compound	functional	remark	result
Pt substitutional at the Se site of freestanding single-layer 2H-WSe2	r²SCAN+rVV10	a lower bound, as the guest's own compounds aren't counted; not checked against measurements	formation energy when neutral (W-rich, with Pt from fcc Pt) 2.11 eV; formation energy when neutral (Se-rich, with Pt from fcc Pt) 2.92 eV
Zr on Mo's site beside a vacancy of S in free-standing monolayer 2H-MoS2	rev-vdW-DF2	a lower bound, as the guest's own compounds aren't counted; not checked against measurements	formation energy when neutral (Mo-rich, with Zr from hcp Zr) 1.04 eV; formation energy when neutral (S-rich, with Zr from hcp Zr) -0.30 eV
substitutional point defect As_N in an unsupported h-BN monolayer	r²SCAN+rVV10	depends on the cell's size; not checked against measurements	formation energy when neutral (from solid As and N2 gas) 4.95 eV
Nb on Pt's site in free-standing monolayer 1T-PtSe2	rev-vdW-DF2	a lower bound, as the guest's own compounds aren't counted; not checked against measurements	formation energy when neutral (Pt-rich, with Nb from bcc Nb) -0.51 eV; formation energy when neutral (Se-rich, with Nb from bcc Nb) -1.38 eV
substitutional Au on the S site in freestanding 1T-HfS2 monolayer	HSE06	depends on the cell's size; a lower bound, as the guest's own compounds aren't counted; not checked against measurements	formation energy when neutral (Hf-rich, with Au from fcc Au) 0.42 eV; formation energy when neutral (S-rich, with Au from fcc Au) 3.08 eV
free-standing 2H-MoTe2 monolayer containing N_Te next to V_Te in the opposite Te sublayer	rev-vdW-DF2	a lower bound, as the guest's own compounds aren't counted; not checked against measurements	formation energy when neutral (Mo-rich, with N from N2 gas) 1.43 eV; formation energy when neutral (Te-rich, with N from N2 gas) 1.96 eV
4% biaxially tensile-strained free-standing ML 2H-WS2 containing one W_S defect	rev-vdW-DF2	not checked against measurements	formation energy when neutral (from bcc W and α-S) 6.48 eV; formation energy when neutral (W-rich) 5.31 eV; formation energy when neutral (S-rich) 8.82 eV
P on Se's site in free-standing monolayer InSe	rev-vdW-DF2	not checked against measurements	formation energy when neutral (from black P and solid Se) 1.85 eV